First-principles data

HISS predicts that the V_O+H complex in a-GaSnO with Ga:Sn = 1:1 (n = 6 electron-trap sites, EF = E_CBM) (remark: a learned potential made the glass; not checked against measurements) has a share of sites whose stable charge is +1 of 83 % and a share of sites whose stable charge is -1 of 17 %.
HSE06 (relaxed in HSE06) gives H interstitial in amorphous In-Y-O (In:Y = 5:1) (n = 12 electron-trap sites, EF = E_CBM) (remark: a learned potential made the glass; not checked against measurements) a share of sites whose stable charge is +1 of 100 %.
DD-PBE0 gives interstitial H in amorphous In-Al oxide (In:Al = 2:1) (12 sampled sites that can trap electrons, Fermi level at the conduction band minimum) (remark: a learned potential made the glass; not checked against measurements) a share of sites whose stable charge is +1 of 58 % and a share of sites whose stable charge is -1 of 42 %.